Simulation summary

| Formula | Method | Hirshfeld charge on the In in the first product [e] | N-H distance (new bond in the second product) [Å] | N-H Mayer bond order (new bond in the second product) | Hirshfeld charge on the N in the second product [e] |
|---|---|---|---|---|---|
| abstraction reaction In(CH3)3 + NH2 → In(CH2)(CH3)2 + NH3 in the gas phase | ωB97X-D3(BJ) | 0.58 | 1.01 | 1.00 | -0.33 |